Simulation summary

Compound & Symmetry & Theory & Remark & Result \\
\hline
Pt7Ag5B2 & P31m & r2SCAN & with spin-orbit coupling & formation energy ΔEcp relative to the most competing phases 51 meV/atom \\
α-NaVO3 & C2/c & r2SCAN+U & - & formation energy ΔEcp relative to the most competing phases -44 meV/atom \\
AuCsTeSe₂ & C2/m & r2SCAN+rVV10 & - & formation energy ΔEcp relative to the most competing phases 38 meV/atom \\
Rb₂Cs₄C₃₂Te₉ & Pmm2 & r2SCAN+rVV10 & - & formation energy ΔEcp relative to the most competing phases 40 meV/atom; density of states at the Fermi level 0.11 per eV per atom \\
Pb₂O₃ & P2₁/c & HSE06 & with spin-orbit coupling & formation energy ΔEcp relative to the most competing phases 35 meV/atom \\
Si₉C₉F & P-3m1 & r2SCAN+rVV10 & - & formation energy ΔEcp relative to the most competing phases 34 meV/atom \\
Gd2LuTiO5N & Cmc21 & r2SCAN & - & formation energy ΔEcp relative to the most competing phases 51 meV/atom \\
Tl3SrHgTa3O14 & R-3m & r2SCAN+rVV10 & - & formation energy ΔEcp relative to the most competing phases 14 meV/atom \\
Pb5Sn5Se9S & Cm & vdW-DF3-opt2 & - & formation energy ΔEcp relative to the most competing phases 27 meV/atom \\
Ga₁₈Mg₁₁S₃₆ & P1 & r2SCAN & - & formation energy ΔEcp relative to the most competing phases 50 meV/atom \\
Zn₄Er₃Si₄ & C2/m & r2SCAN & - & formation energy ΔEcp relative to the most competing phases 35 meV/atom; density of states at the Fermi level 0.34 per eV per atom \\
BiPtLi & P6₃/mmc & r2SCAN+rVV10 & with spin-orbit coupling & formation energy ΔEcp relative to the most competing phases 80 meV/atom \\
Al₄Hg & P2₁/m & r2SCAN & - & formation energy ΔEcp relative to the most competing phases 34 meV/atom \\
HfZr7AgAl2Pb4N4 & Pm & r2SCAN & with spin-orbit coupling & formation energy ΔEcp relative to the most competing phases 111 meV/atom \\
Ti₁₄Zr₂ScAuCd₁₄O₄₈ & R3 & r2SCAN & with spin-orbit coupling & formation energy ΔEcp relative to the most competing phases 41 meV/atom \\
Cd₆Cs₄S₉ & P1 & r2SCAN & - & formation energy ΔEcp relative to the most competing phases 33 meV/atom \\